Simulation summary

Q: What does harmonic transition-state theory on r2SCAN+rVV10//rev-vdW-DF2 give for HCOOH* dissociation to CHOH* + O* on O/Mo(110) with an initial coverage of 6.2 O atoms/nm² (A = 1.12 nm²) (remark: the same calculation in rev-vdW-DF2 missed its lab check on clean surfaces' barriers; the barrier may be too high, as the path starts above the reactants' lowest state)?
A: The log10 of the reverse rate constant in s⁻¹ at 300 °C, per site at unit coverages is -1.0.

Q: What does harmonic transition-state theory on RPBE//rev-vdW-DF2 give for Ru(PF2)2(PF3)2* → Ru(PF2)2(PF3)* + PF3* on Ru(0001) (remark: a ligand is bound by another atom than usual)?
A: The log10 of the reverse rate constant in s⁻¹ at 300 °C, per site at unit coverages is 2.2.